First-principles data

When Ba3SrZr2O8 (Amm2, orthorhombic) is calculated with r²SCAN, the energy of mixing from Sr2ZrO4 and Ba2ZrO4 in the I4/mmm structure is 7.447 meV/atom.